Computed values

Compound	Symmetry	Method	Result
Tl3(SO4)F	P-43m	r2SCAN meta-GGA	electron effective mass for density of states calculations 0.33 m0; Nc at 300 K 4.7e+18 cm⁻³; energy distance from the lowest conduction band to the next 1.24 eV; effective mass of holes 1.1 m0; mh* (DOS) 2.3 m0; VB effective density of states at 300 K 8.6e+19 cm⁻³
ZnIrTaO6	P42nm, No. 102	r2SCAN meta-GGA	electron effective mass for density of states calculations 9.0 m0; Nc at 300 K 6.8e+20 cm⁻³; gap to the next-higher conduction band in the same spin channel 0.00 eV; effective mass of holes 3.4 m0; mh* (DOS) 6.3 m0; VB effective density of states at 300 K 3.9e+20 cm⁻³